Computed values

[PET-MAD-S 1.6 (machine-learned potential)] monoclinic ordered InP₀.₂₅As₀.₅Sb₀.₂₅ [Pm]: cell volume per atom = 29.2 Å³/atom